Computed values

VCo3Se4 (P-43m) by rSCAN → average volume per atom 18.6 Å³/atom